* Tl₃AsSe₂S in No. 8: r2SCAN atomic volume 29 Å3/atom
* Mg₂Sb₃As in No. 8: PBEsol atomic volume 26 Å3/atom